Simulation summary

According to HISS, the (110) surface of Ti3Au5 [P4/mmm] (4.8 Å film) has a magnetization M of 0.74 μ_B/atom.
At the GGA-PBEsol level, neutral antisite Nb on the Ti sublattice in Ti2TaNbCo12 [P4/mmm, #123] (32-atom cell) shows an average DOS within approximately ±0.4 eV of the Fermi level of 1.187 states/eV per atom.
According to r²SCAN, a (100) slab of TiTaNb [I4mm, #107] (8.2 Å film) has a WF of 3.52 eV.
At the HSE level, Sc2C3N6 [R-3c, #167] shows a lattice parameter a of 5.990 Å and a c-axis lattice parameter of 28.81 Å.
According to MACE-MPA-0 (machine-learned potential), a neutral Al vacancy defect in V3Al [Fm-3m, #225] (32-atom cell, V-rich) has an energy of formation of 2.31 eV.
According to GGA-PBEsol, Cd2Hg2STe3 [R3m, #160] has a Hill shear modulus of 13.61 GPa, a Hill-averaged Young's modulus of 36.99 GPa, a stiffness matrix element C11 of 65.32 GPa, a stiffness matrix element C12 of 33.89 GPa, a stiffness matrix element C13 of 30.79 GPa and a stiffness matrix element C33 of 73.07 GPa.
At the HISS+SOC level, a (001) slab of LaAs2 [P2_1/c, #14] (10.2 Å film) shows an ionization energy of 3.93 eV.
According to r²SCAN+SOC, a (101) slab of Sr3Mg2 [P4/mmm, #123] (12.3 Å film) has a specific surface energy of 0.53 J/m^2.